DFT results

According to OFR2, ordered Sc$_{2}$Si$_{0.5}$Ge$_{1.5}$O$_{7}$ [R$\bar{3}$m] (remark: doubtful: it includes the strain energy of another functional's geometry) has an energy of mixing from Sc2Si2O7 and Sc2Ge2O7 in the Fd-3m structure of 1.889 meV/atom.